Ag₄SiSe₄ [Cm] by r²SCAN -> electrons per atom (filled shells, Ag 4d) 9.9, band centre from the valence band top (filled shells, Ag 4d) -3.75 eV, electrons per atom (filled shells, Si 3p) 2.3, electrons per atom (filled shells, Se 4p) 4.7, band centre from the valence band top (filled shells, Se 4p) -2.92 eV
BaPt₂SnBi [P2₁/m] by r²SCAN+rVV10 -> electrons per atom (filled shells, Ba 5p) 6.0, band centre from the Fermi level (filled shells, Ba 5p) -13.65 eV, electrons per atom (filled shells, Pt 5d) 9.2, band centre from the Fermi level (filled shells, Pt 5d) -3.25 eV, electrons per atom (filled shells, Sn 5s) 1.5, band centre from the Fermi level (filled shells, Sn 5s) -7.80 eV